Compound; System; Theory; Remark; Result
Si(111):H (1 H per top Si); etch step (*Si)GeH2(OH) + HF(g) + H2O(g) → *SiH + GeH2F(OH)(g) + H2O(g) (HF breaking the last Ge-Si back bond, with H2O as the proton's relay), 1.15 nm² supercell; RPBE//r2SCAN+rVV10; "not checked against measurements; the reference surface relaxed to a lower form"; "co-adsorption energy of the two reactant molecules (negative if bound) -0.50 eV; overall reaction energy (isolated reactants to isolated products) -0.48 eV; reaction energy before product desorption (relative to isolated reactants) -0.39 eV; energy required to desorb both gaseous products -0.09 eV"
NH2/NH-terminated β-Si3N4(0001) (6.0 NH2/nm², 6.0 NH/nm²); etch step (*N)2(*NH)Si(OH) + H2O(g) + NH3(g) → (*N)2Si(OH)2···*NH2 + NH3(g) (H2O adding across the Si-N back bond (to *NH), with NH3 as the proton's relay), 1.50 nm² supercell; HSE06-D3(BJ)//r2SCAN+rVV10; not checked against measurements; "co-adsorption energy of the two reactant molecules (negative if bound) -0.93 eV; overall reaction energy (isolated reactants to isolated products) 1.27 eV; rxn energy (sep. reactants → sep. products, best site found) 1.08 eV; reaction energy before product desorption (relative to isolated reactants) 0.82 eV"
amorphous HfO2 with a surface OH concentration of 6.7 × 10¹⁴ cm⁻²; etch step *Hf + *OH + HF(g) + NH3(g) → *Hf-F + H2O(g) + NH3(g) (HF turning OH into H2O, with NH3 as the proton's relay), surface unit cell of 1.19 nm²; rev-vdW-DF2//r2SCAN+rVV10; "not checked against measurements; one patch of a glass that a learned potential made"; "co-adsorption energy of both molecules before reaction (negative if bound) -1.44 eV; overall reaction energy, separated reactants to separated products 0.29 eV; most favorable ΔEr among the sites examined, with reactants and products both at infinite separation -0.72 eV"
Ge(111):H (1 H per top Ge); etch step (*Ge)SiCl3 + HF(g) + H2O(g) → *GeH + H2O(g) + SiCl3F(g) (HF breaking the last Si-Ge back bond, with H2O as the proton's relay), 1.25 nm² supercell; RPBE//r2SCAN+rVV10; not checked against measurements; "co-adsorption energy of the two reactant molecules (negative if bound) -0.26 eV; overall reaction energy (isolated reactants to isolated products) -1.26 eV; reaction energy before product desorption (relative to isolated reactants) -1.06 eV; energy required to desorb both gaseous products -0.20 eV"
Si0.5Ge0.5(100)(2×1) with two H per dimer (one on each atom); "etch step (*Si)Ge(OH)3 + H2O(g) + H2O(g) → *SiH + Ge(OH)4(g) + H2O(g) (H2O breaking the last Ge-Si back bond, with a second H2O as the proton's relay; once the site has reacted with 2 H2O), at the Ge atom initially coordinated to three O at 1.78, 1.79 and 1.80 Å and one Si at 2.40 Å, breaking the 2.40 Å bond, 1.22 nm² supercell"; HSE06-D3(BJ)//r2SCAN+rVV10 with a ωB97M-V cluster correction; "not checked against measurements; one random arrangement of the alloy"; co-adsorption energy of the two reactant molecules (negative if bound) -0.89 eV
amorphous Si2N2O with 1.7 NH2, 3.4 OH and 3.4 NH per nm²; etch step (*NH)2(*O)Si(OH) + HF(g) + HF(g) → (*NH)2(*O)SiF + HF(g) + H2O(g) (HF replacing OH, with a second HF as the proton's relay), at the Si that starts bonded to O at 1.62, O at 1.66, N at 1.70 and N at 1.73 Å, whose 1.62 Å bond breaks, 1.18 nm² cell; HSE06-D3(BJ)//r2SCAN+rVV10; "not checked against measurements; one patch of a glass that a learned potential made; one site of one small amorphous model; the surface is metastable, as it has a lower form"; co-adsorption energy of the two reactant molecules (negative if bound) -1.60 eV
hydroxylated α-cristobalite SiO2(101) with 4.9 single silanols per nm²; "reaction O-VOCl2* + H2O + H2O → O-VOCl(OH)* + HCl + H2O (co-reactant's ligand exchange; following O-H* + VOCl3 → O-VOCl2* + HCl; the grafted V is bonded to one O of the surface), surface cell area 1.63 nm²"; r2SCAN+rVV10; not checked against measurements; "co-adsorption energy of both molecules before reaction, negative if bound -1.28 eV; reaction energy ΔE, separated reactants → separated products 0.06 eV; energy of the adsorbed products relative to the separated reactants, before desorption -0.71 eV; energy required to desorb both gaseous products 0.78 eV"